Calculated properties

gaseous C2F6, name: hexafluoroethane; binary-encounter-Bethe (BEB) theory on G0W0 levels//ωB97X-D3(BJ) (remark: not checked against measurements); total ionisation cross section σ_ion for 200 eV electrons 8.98 Å²; total ionisation cross section σ_ion for 500 eV electrons 6.09 Å²; total ionisation cross section σ_ion for 1000 eV electrons 3.92 Å²
gaseous TaOF3, name: trifluorooxotantalum; binary-encounter-Bethe (BEB) theory on G0W0 levels//ωB97X-D3(BJ) (remark: not checked against measurements); total ionisation cross section σ_ion for 200 eV electrons 7.93 Å²; total ionisation cross section σ_ion for 500 eV electrons 5.20 Å²; total ionisation cross section σ_ion for 1000 eV electrons 3.30 Å²